Computed values

## C7H9FO3 (P212121, no. 19)
DFT-HSE06 results
theoretical band gap E_g: 4.6 eV

## MnTi2 (I4/mcm, no. 140)
DFT-r2SCAN results
site-averaged Mn spin moment m_s in atom-centred spheres: 2.57 Bohr magnetons

## OsCuCl6 (C2/m, no. 12)
r²SCAN+U+rVV10 results
mean atoms-in-molecules (AIM) basin volume for Cu: 11.2 Å^3
mean atoms-in-molecules (AIM) basin volume for Os: 13.9 Å^3
mean atoms-in-molecules (AIM) basin volume for Cl: 26.2 Å^3

## Mg24Er5 (I-43m, no. 217)
DFT-r2SCAN results
Drude plasma frequency: 2.78 eV
√⟨v_F²⟩: 3.31 ×10⁵ m/s
interconnect figure of merit ρλ: 24.7 ×10⁻¹⁶ Ω m²

## NpNaK2O4 (P2/m, no. 10)
r²SCAN+U results
shortest Np–O bond length: 1.98 Å
shortest Na–O bond length: 2.39 Å
shortest K–O bond length: 2.64 Å

## MnSrTl2Cl6 (R-3, no. 148)
r²SCAN+U+rVV10 results
avg. Bader charge (Tl): 0.77 e
avg. Bader charge (Sr): 1.62 e
avg. Bader charge (Mn): 1.47 e
avg. Bader charge (Cl): -0.77 e

## LiIrGe (P4/nmm)
DFT-r2SCAN results
volume-specific absorption cross-section σ_abs/V of a small sphere in H₂O (400–700 nm): 12 μm²/μm³
volume-specific absorption cross-section σ_abs/V of a small sphere in H₂O (700–1350 nm): 3.3 μm²/μm³

## BeRaSiO4 (Cm, no. 8)
DFT-r2SCAN results
energy above the convex hull: 0.0 meV atom⁻¹
cohesive energy per atom: 6.18 eV atom⁻¹
volumetric mass density: 5.41 g/cm^3
formation energy with SOC: -3.139 eV atom⁻¹